In2AlCrO6 (#146) by r2SCAN+U -> dE_g/dP -0.8 meV/GPa, computed bandgap volume deformation potential αV 0.15 eV, computed hydrostatic deformation potential of the lowest direct gap (dE/d ln V) -1.04 eV, slope of ln(magnetic moment) vs. ln(volume) 0.16, K 189 GPa
Sr2GaO3Cl (#129) by r²SCAN -> dE_g/dP 72.6 meV/GPa, computed bandgap volume deformation potential αV -4.48 eV, K 61.8 GPa